formula; theory; remark; result
CdTe(110) covered by tetragonal GeO2(100); r2SCAN+rVV10 with HSE06 band edges; -; "valence offset (film less substrate) -3.76 eV; conduction offset (film less substrate) -1.31 eV"
TaIr3(110)/Sr3Sn2O7(100) stack; r2SCAN+rVV10 with HSE06 band edges; this method failed a lab check: a barrier's change between two metals on one substrate; "electron barrier 0.263 eV; hole barrier 3.87 eV"